We ran r²SCAN+rVV10 and r²SCAN on RbAgHfTe$_{3}$ [P2$_{1}$/m] and found that its mean polar LO phonon energy is 17 meV.
We ran r²SCAN on Bi12TiO20 [I23] and found that its longitudinal e$_{max}$ is 1.44 C/m², its largest longitudinal piezoelectric charge coefficient is 30.4 pC/N, its maximum shear piezoelectric coefficient d is 52.7 pC/N, its magnitude of the hydrostatic piezoelectric strain constant is 0.0 pC/N, its maximum longitudinal g coefficient is 70.1 mV m/N and its highest electromechanical coupling constant K² (thickness mode) is 5.7 %.
We ran HSE06+SOC on electrons in LaYO2Se [P21/m] and found that its thermoelectric power at 300 K and a carrier density of 1e+18 cm⁻³ is -530 uV/K, its thermoelectric power at 300 K and a carrier density of 1e+19 cm⁻³ is -333 uV/K, its thermoelectric power at 300 K and a carrier density of 1e+20 cm⁻³ is -152 uV/K and its thermoelectric power at 300 K and a carrier density of 1e+21 cm⁻³ is -51 uV/K.
We ran r²SCAN+rVV10 on BaCaZnP$_{2}$ [Cmc2$_{1}$] (at 300 K) and found that its phonon thermal conductivity is 2.9 W/m·K, its lattice contribution to thermal conductivity in the isotopically pure limit is 2.9 W/m·K, its lattice thermal conductivity at a crystallite size of 100 nm is 1.9 W/m·K, its lattice thermal diffusivity is 1.8 mm²/s, its constant-volume heat capacity is 1.58 MJ/(m³ K) and its heat-capacity-weighted relative anharmonic linewidth (% of phonon frequency) is 2.1.
When Sb2SeS2 [R-3m] is calculated with r²SCAN+SOC (remark: The undoped crystal's own electrons and holes change the coefficient by 10 μV/K or more up to 10¹⁸ per cm³ at 600 K and up to 10¹⁹ at 900 K, and the second set's often at heavier doping and lower temperature too. Those values, of which some even have their sign reversed, hang on the gap, and on giving electrons and holes the same relaxation time. r2SCAN usually makes a gap too narrow. HSE06 gives these bands a gap of 0.76 eV), the σ$_{a}$/τ (undoped, 300 K) is 7.8e-05 ×10¹⁸ per Ω m s, the σ$_{a}$/τ (undoped, 600 K) is 0.055 ×10¹⁸ per Ω m s, the σ$_{a}$/τ (undoped, 900 K) is 0.61 ×10¹⁸ per Ω m s, the ratio of c-axis electrical conductivity to relaxation time at 300 K without doping is 2.4e-05 ×10¹⁸ per Ω m s, the ratio of c-axis electrical conductivity to relaxation time at 600 K without doping is 0.016 ×10¹⁸ per Ω m s and the ratio of c-axis electrical conductivity to relaxation time at 900 K without doping is 0.17 ×10¹⁸ per Ω m s.
We ran r²SCAN on tin niobate [R3m] and found that its most intense Raman peak is 648 1/cm, its integrated intensity of the strongest Raman line as a percentage of the total is 24, its Raman scattering efficiency S of the strongest mode is 1600 ×10⁻⁹ per cm per sr, its Raman scattering efficiency integrated over the whole spectrum is 6600 ×10⁻⁹ per cm per sr and its average electronic dielectric constant is 5.49.
When AuI [P42/ncm] is calculated with r²SCAN+SOC, the undoped electrical conductivity over relaxation time at 900 K is 0.0015 ×10¹⁸ per Ω m s.
We ran r²SCAN+rVV10 on AgMgGaTe3 [Cm] (at 300 K) and found that its phonon thermal conductivity is 2.0 W/m·K, its lattice contribution to thermal conductivity in the isotopically pure limit is 2.0 W/m·K, its lattice thermal conductivity at a crystallite size of 100 nm is 1.2 W/m·K, its lattice thermal diffusivity is 1.6 mm²/s, its constant-volume heat capacity is 1.27 MJ/(m³ K) and its heat-capacity-weighted relative anharmonic linewidth (% of phonon frequency) is 2.6.